Calculated properties

At the HSE06@PBE level, Ga8P5As3 (#6) shows a computed minimum direct band gap of 1.607 eV.
At the DFT (r2SCAN) level, Sc3InN4 (#12) shows an isotropic shear modulus μ (Hill approximation) of 138.9 GPa, a Hill-averaged Young's modulus of 339.9 GPa, a Hill-averaged Poisson ratio of 0.223, a polycrystalline longitudinal sound velocity of 8.508 km s⁻¹ and a transverse sound velocity v_t of the polycrystalline aggregate of 5.077 km s⁻¹.
At the HSE06@PBE level, GeSi7 (I-42m) shows a computed minimum direct band gap of 1.222 eV.
At the PET-MAD-S 1.6+D3(BJ) (machine-learned potential) level, O3-NaScO2 shows a wavenumber of the lowest-lying optical phonon at the Brillouin zone centre (negative if imaginary) of 183.1 cm^-1.